Calculated properties

compound  space group  system  theory  result  measured
SnPbSi  P3m1  -  DFT (PBEsol)  electronic density of states near the Fermi level (within about 0.2 eV) 0.286 states/eV per atom  -
half-Heusler HfPtGe  -  -  r2SCAN meta-GGA  elastic stiffness constant C$_{44}$ 86.39 GPa; Poisson's ratio (Voigt–Reuss–Hill average) 0.319; speed of sound (longitudinal, polycrystalline) 4.484 km/s; aggregate shear-wave velocity V$_S$ 2.310 km/s; Debye temperature from elastic wave velocities 287.7 K  -
pyrochlore Cd$_2$Ta$_2$O$_7$  -  biaxial ε$_∥$ = +1.5%, (110) plane  DFT (PBEsol)  average electron effective mass 0.30 mₑ  -
TaNbBi2  Imm2  -  r2SCAN meta-GGA  bulk modulus 120 GPa  -
PbZnSSe  Pmm2  -  HSE06 hybrid DFT  theoretical energy band gap 1.04 eV  -
Hf2SnGeO8  Cmmm  -  PBE0@PBE  theoretical energy band gap 4.56 eV  -
half-Heusler LiMgP  F-43m  uniaxially strained by +0.5% along [110]  HSE06@PBE  theoretical smallest direct gap 3.319 eV  -
IrAs  P63/mmc  -  DFT-LDA  cell volume per atom 16.2 Å³/atom  -
InS  -  free-standing 2D crystal  PBE+SOC  ionization potential 6.40 eV  -
AlBNAs  R3m  biaxial ε$_∥$ = -2.25%, (10-10) plane  PET-OMat-S (machine-learned potential)  minimum optical phonon frequency ω$_{min}$ at the Γ point (imaginary modes negative) 140.6 cm^-1  -
PbSi$_3$C$_2$Ge$_2$  P3m1  -  GFN1-xTB (tight binding)  cell volume per atom 17.3 Å³/atom  -
NaBiPI  R3m  -  PET-OMat-S (machine-learned potential)  elastic stiffness constant C$_{44}$ 15.19 GPa; Poisson's ratio (Voigt–Reuss–Hill average) 0.270; speed of sound (longitudinal, polycrystalline) 3.057 km/s; aggregate shear-wave velocity V$_S$ 1.716 km/s; Debye temperature from elastic wave velocities 182.8 K  -
wurtzite Si$_{0.5}$Ge$_{0.5}$  P6$_3$mc  -  PW91  minimum optical phonon frequency ω$_{min}$ at the Γ point (imaginary modes negative) 70.68 cm^-1  -
PtReSe$_4$  P3m1  at 4.5 GPa  rev-vdW-DF2  magnetization M 0.15 μB/atom  -
Ag4AsH  R-3m  -  DFT (PBEsol)  theoretical energy band gap 0.00 eV  -
Ga$_2$Al$_2$PSb$_3$  Pm  -  DFT (PBEsol)  smallest first-neighbour distance of gallium 2.398 Å; maximum distance from Ga to its first-shell neighbors 2.703 Å  -
Si$_5$C$_3$  P-43m  -  DFT-LDA  cell volume per atom 12.1 Å³/atom  -
GaB5P6  P31m  -  DFT (PBE)  mass per unit volume 3.290 g/cm3; average nearest-neighbor distance 2.007 Å; lattice parameter along the a axis 5.736 Å; cell parameter along the c axis 5.484 Å; average distance from the B site to its 4 nearest neighbors 1.996 Å  -
ordered Sn$_{0.5}$Ge$_{0.25}$Si$_{0.25}$  Pmm2  -  PBE+D3(BJ)  theoretical energy band gap 0.00 eV  -
Hf$_3$S$_4$Se$_2$  P-3m1  +1.5% equibiaxial strain in (0001), other strain components zero  PBE+D3(BJ)  strain energy 4.664 meV atom⁻¹; average in-plane stress (tensile positive) 2.291 GPa  -
Sn$_3$Se$_4$Te$_2$  P-3m1  biaxial ε$_∥$ = +1%, (0001) plane  PBE+D3(BJ)  lattice parameter along the a axis 3.942 Å; cell parameter along the c axis 18.11 Å; mass per unit volume 6.318 g/cm3; average nearest-neighbor distance 2.819 Å; smallest first-neighbour distance of tin 2.756 Å; maximum distance from Sn to its first-shell neighbors 2.934 Å  -
YGaN$_2$  R-3m  -  r2SCAN meta-GGA  average electron effective mass 0.43 mₑ  -
As$_2$Sb$_2$SeS$_3$Te$_2$  -  free-standing 2D crystal  PET-OMat-S (machine-learned potential)  minimum optical phonon frequency ω$_{min}$ at the Γ point (imaginary modes negative) -46.55 cm^-1  -
AlN  -  biaxial ε$_∥$ = +1%, (0001) plane  HSE06 hybrid DFT  theoretical smallest direct gap 5.164 eV  unstrained AlN (wurtzite, P63mc): band gap 6.2 eV (300 K, direct)